[r2SCAN meta-GGA] CuInTe2 in I-42d: optical dielectric constant calculated with r2SCAN = 11.79 [experiment: electronic permittivity = 9.3]